{"compound": "AlN", "space_group": "P63mc", "system": "substitutional O on the N site at a perfect basal ⟨a⟩ screw dislocation, Burgers vector 1/3⟨11-20⟩, line along ⟨11-20⟩, core structure: shuffle set, in the middle of a six-membered ring, one defect per 12.4 Å of line", "method": "r2SCAN", "nearest-neighbor distance of O at the dislocation core, charge state +1 [angstrom]": 1.78, "Löwdin charge on O at the dislocation core in charge state +1 [e]": -0.81, "lowest-energy site to core center distance (q = +1) [angstrom]": 1.7, "excess Voronoi cell volume in the defect-free core at its preferred segregation site (charge state +1) [%]": 3.4}
{"compound": "SiC", "space_group": "F-43m", "system": "C-site O at a perfect (undissociated) screw dislocation, Burgers vector 1/2⟨110⟩, line along ⟨110⟩, core structure: glide set, reconstructed with a double period, one defect per 12.3 Å of line", "method": "r2SCAN", "d_min(O–X) in bulk, X = any neighboring atom, charge state +2 [angstrom]": 2.00, "Löwdin atomic charge on O in the bulk (q = +2) [e]": -0.68}